Calculated properties

Formula & Space group & System & Theory & Remark & Result \\
\hline
the reaction CC(O)CHCO* → OCCHCO* + C* on Co(0001) & - & - & harmonic transition-state theory on optB88-vdW//rev-vdW-DF2 & the same calculation in rev-vdW-DF2 missed its lab check on barriers & lg(k$_{fwd}$/s⁻¹) at 200 °C 6.8; lg(k$_{fwd}$/s⁻¹) at 300 °C 7.9; lg(k$_{fwd}$/s⁻¹) at 400 °C 8.6; log10 of the backward rate constant in site⁻¹ s⁻¹ at 300 °C and unit coverages 6.4 \\
the gas-phase ion-pair formation e⁻ + Rh(allyl)3 → Rh(allyl)2⁺ + allyl⁻ + e⁻ & - & - & PBE0-D3(BJ)//ωB97X-D3(BJ) & not checked against measurements & E$_{th}$ (thermochemical, 0 K) 7.86 eV \\
sapphire (alumina) & - & carbon–vacancy defect pair (CAl–VAl), charge -1, spin 1/2, about C1 symmetry, nucleus: Al with 6 O at 1.84 to 1.98 Å, 1.87 Å from the atom with the most spin & HSE06 hybrid DFT & - & ²⁷Al C$_{Q}$ -2.00 MHz; EFG asymmetry parameter η 0.59; spin density integrated over the atom's Voronoi cell -0.005 electrons; N$_{s}$↑ − N$_{s}$↓ in the atom's PAW sphere -0.002 electrons; p-projected spin magnetization within the atom's PAW sphere -0.004 electrons \\
the Si vacancy on Rh-terminated Pnma Rh2Si(100) & - & ideal cut, lowest-energy termination & r2SCAN meta-GGA & not checked against measurements & hop-rate prefactor across [010] (Vineyard, harmonic approximation) 140 THz; TS imaginary frequency, magnitude, across [010] 1.7 THz \\
GaAs (gallium arsenide) & - & interstitial lithium (Li$_{i}$) diffusion, path: the lowest for long-range travel, charge +1 & r2SCAN meta-GGA & a rival form or path lies close; this method missed its lab check & migration barrier at a hydrostatic volumetric strain of -1.5% 0.536 eV; migration barrier at a hydrostatic volumetric strain of +1.5% 0.504 eV; lowest migration barrier over all orientations under -2% biaxial strain in the (001) plane 0.542 eV; lowest migration barrier over all orientations under +2% biaxial strain in the (001) plane 0.493 eV; minimum hopping barrier among orientations at ε = -1% under uniaxial stress σ ∥ [110] 0.517 eV; minimum hopping barrier among orientations at ε = +1% under uniaxial stress σ ∥ [110] 0.506 eV \\
alpha-cristobalite SiO$_{2}$ (101) surface, single silanol coverage 4.9 /nm² & - & reaction O-WF5* + NH3 → O-WF4(NH2)* + HF (co-reactant's ligand exchange; following O-H* + WF6 → O-WF5* + HF; the grafted W is bonded to one O of the surface), periodic surface cell, 1.63 nm² & rev-vdW-DF2//r²SCAN+rVV10 & r2SCAN+rVV10 missed its lab check on barriers; a higher saddle may lie on the way; a lower path may exist & activation barrier relative to the adsorbed state 0.95 eV; ΔE$_{TS}$ with reactants at infinite separation as reference 0.29 eV; activation energy of the reverse reaction starting from an intermediate 0.47 eV \\
a-InGaZnO$_{4}$ with OH coverage of 6.9 nm⁻² & - & intact adsorbed GaCl3, coverage 0.86 × 10¹⁴ cm⁻² & r²SCAN on r²SCAN+rVV10 geometries & one small patch, and a learned potential made the glass; the surface is metastable, as it has a lower form; at best metastable, as a reacted form is lower & E$_{vac}$(with adsorbate) − E$_{vac}$(without adsorbate) 0.63 eV \\
gas-phase reaction ZnH(OtBu) → ZnH + OtBu & - & - & a collision-limit estimate on ωB97M-V//PBE0-D3(BJ) & not checked against measurements; unsure, as CCSD(T) disagrees & log10 of an upper bound on the high-pressure rate constant in s⁻¹ at 200 °C -23.1; log10 of an upper bound on the high-pressure rate constant in s⁻¹ at 300 °C -15.9; log10 of an upper bound on the high-pressure rate constant in s⁻¹ at 400 °C -10.9 \\
O-doped GaN (P63mc, 6.25% of N sites substituted, 2.7×10²¹ cm⁻³) & - & periodic dopants in the neutral charge state, lattice vectors of the r2SCAN-relaxed undoped host, spin-orbit effects omitted & HSE06 on r²SCAN geometries & not checked against measurements & Fermi level relative to the conduction band minimum in the rigid-band model of the undoped host with the same number of electrons 1.897 eV; Fermi-level density of states N(E$_{F}$) for the same number of electrons in rigid host bands 3.6e+21 per eV per cm³ \\
otherwise H-covered Si(001)-2×1 & - & reaction SiH2(g) → SiH2* (addition to dangling bonds; the Si atom bridges the two sites) at the two atoms of one dimer (bare Si and bare Si), 2.36 nm² cell & RPBE//r²SCAN+rVV10 & not checked against measurements; a structure isn't fully relaxed & product energy referenced to the separated reactants -3.12 eV \\
Ti(CH3NCH2)(N(CH3)2) adsorbed on Si-terminated C54-TiSi2(111) & - & - & r²SCAN+rVV10//rev-vdW-DF2 & the same calculation in rev-vdW-DF2 missed its lab check & formation energy referenced to solid Ti and gas-phase CH$_{4}$, NH$_{3}$ and H$_{2}$ 2.27 eV \\
CaCu4In & F-43m & - & r2SCAN meta-GGA & - & cell length a 7.1863 angstrom \\